Calculations on cubic perovskite SrZrO3 with r2SCAN+rVV10, averaged at 300 K yield a ⟨mh*⟩ of 1.93 m₀. Calculations on the (010) face of SrRhSn4 [Cmcm] with r2SCAN yield a ΔE_ads of undissociated CO2 at the r²SCAN level of -0.35 eV. Calculations on the (221) face of YPd [Pm-3m] with r2SCAN yield a surface energy γ of 1.20 J/m². With derived from HSE06, and from the study of doping limits (r2SCAN+rVV10, against HSE06's band edges), we obtain for Na2CuP [Cmcm] a doping-limit window width of 2.87 eV. Calculations on Zr6MnZn5 [Immm] with r2SCAN yield a bulk modulus B0 of 120 GPa. With r2SCAN+U, we obtain for the (01-12) face of alpha-Fe2O3 [R-3c] (on: anion) an adsorption energy of atomic hydrogen on a surface anion of -0.77 eV. With HSE06, we obtain for LiBaBS3 [P21/c] a theoretical Eg (direct) of 3.09 eV and a theoretical band-gap energy (incl. SOC) of 3.09 eV. Calculations on CsCdInTe3 [Cmcm] with HSE06 yield a theoretical Eg (direct) of 0.80 eV and a theoretical band-gap energy (incl. SOC) of 0.59 eV. Measurements on CsCdInTe3 (C2/c) find a band gap of 1.78 eV (direct). Measurements on CsCdInTe3 (monoclinic, C2/c) find a band gap of 1.78 eV. With an optimally tuned hybrid (PBE-based, with a spin-orbit correction), we obtain for BeGeN2 [C222] a theoretical energy difference ΔEg between the smallest direct and fundamental band gaps using the optimally tuned (OT) hybrid of 0.04 eV. With r2SCAN, we obtain for CuIn5Te8 [C2] a bulk modulus B0 of 27 GPa. Calculations on HoMgCu [P-62m] with r2SCAN yield a G-modulus of 23 GPa and an E of 61.8 GPa. With r2SCAN+rVV10, we obtain for the (120) surface of Ba3Sb2O [Pbam] a surface energy γ of 0.67 J/m².